First-principles data

Rb2CuMnS4 [Fddd, #70] by r²SCAN+rVV10 → mh* (∥ a) 0.37 m0, hole effective mass along the c axis 1.5 m0
RbCeRuH6 [F-43m, #216] by DFT-r2SCAN → n(Ru 4d) per atom summed over filled states 7.5, ruthenium 4d band centre (filled states only, valence band top at zero) -1.60 eV, n(H 1s) per atom summed over filled states 1.2, hydrogen 1s band centre (filled states only, valence band top at zero) -3.30 eV
Rb2Pd3HfS6 [Fmmm] by r²SCAN with spin–orbit coupling → spin splitting of the valence band 0.00 meV, valence-band spin-splitting coefficient α 0.00 eV Å, conduction-electron spin splitting 0.00 meV, SOC-induced spin-splitting parameter α (conduction band) 0.00 eV Å
FeSeO4 [Pmn21, #31] by r²SCAN+U → me* along b 0.44 m0, electron effective mass me* along the c direction 0.45 m0, electron mass parallel to the a-axis 0.54 m0
Au6Zn2Al [C2/m, #12] by DFT-r2SCAN → Im ε_inter at ħω = 0.5 eV 53, Im ε_inter at ħω = 0.75 eV 71, Im ε_inter at ħω = 1 eV 52, Im ε_inter at ħω = 1.25 eV 31, Im ε_inter at ħω = 1.5 eV 22, Im ε_inter at ħω = 2 eV 16
LaCu2ScO2Se2 [P4mm, #99] by r²SCAN with spin–orbit coupling → spin splitting of the valence band 0.00 meV, conduction-electron spin splitting 0.00 meV
Sr3Ag2Fe2O5S2 [I4/mmm, #139] by DFT-r2SCAN → me* 22.00 m0
K3MgTi7O16 [P1, #1] by r²SCAN+U → μ_0M_s 0.032 T
Zr2MnAl3 [P63/mmc, #194] by DFT-r2SCAN → electronic DOS at the Fermi energy 0.47 per eV per atom
RbLi2SbS4 [I-42m, #121] by r²SCAN+rVV10 → hole effective mass mh* in the (001) plane 2.6 m0, hole effective mass along the c axis 3.1 m0
MgPtAuZn [F-43m, #216] by DFT-r2SCAN → V/N 16 Å³ per atom
SrGaSbO [P63mc] by DFT-r2SCAN → closest Ga–O contact distance 1.86 Å, closest Sr–O contact distance 2.51 Å, closest Ga–Sb contact distance 2.65 Å